r²SCAN gives CaGeF<sub>6</sub> (space group R-3) a ΔE<sub>f</sub> of -3.30 eV/atom. r²SCAN+U gives the (001) surface plane of BaBi<sub>2</sub>O<sub>4</sub> (space group C2/m) an ionisation energy of 5.08 eV.